DFT results

Q: What does DFT-HSE06 give for interstitial Co in diamond cubic Si (space group Fd-3m) (charge +1, spin 1, about Td symmetry, nucleus: Si with 4 Si at 2.35 to 2.36 Å, 4.52 Å from the atom with the most spin, mean of 12 alike)?
A: The atomic spin population (Voronoi partitioning) is 0.006 electrons, the s contribution to the site's PAW-sphere spin magnetisation is 0.001 electrons and the atomic p spin population ρp (PAW sphere) is 0.002 electrons.

Task: estimate the DD-PBE0 on HSE06 geometries result for Si on N's site next to a vacancy of N in β-Si3N4 (space group P63/m) (charge -1, spin 1/2, on the N site with 3 Si at a mean 1.74 Å and the N site with 3 Si at a mean 1.74 Å, about C1 symmetry, nucleus: Si with 3 N at 1.74 to 1.78 Å and 1 Si at 2.21 Å, 4.73 Å from the atom with the most spin) (remark: this charge is never the stable one).
Answer: atomic spin population (Voronoi partitioning) 0.107 electrons

Task: estimate the r2SCAN on HSE06 geometries result for interstitial Fe in monoclinic HfO2 (space group P21/c) (charge +2, spin 2, about Ci symmetry, nucleus: Fe with 4 O at 1.94 to 1.98 Å and 2 Hf at 2.54 Å, part of the defect and with the most spin).
Answer: atomic spin population (Voronoi partitioning) 3.537 electrons

Task: estimate the r2SCAN on HSE06 geometries result for the V_C defect in zinc-blende silicon carbide (3C polytype, charge +1, spin 1/2, about Cs symmetry, nucleus: Si with 4 C at 1.87 to 1.88 Å, 4.5 Å from the atom with the most spin, mean of 4 alike).
Answer: atomic spin population (Voronoi partitioning) 0.004 electrons